| Crystal | Space group | Functional | Calculated electronic band gap [eV] |
|---|---|---|---|
| TiHfN2 | P-6m2 | PBEsol | 0.00 |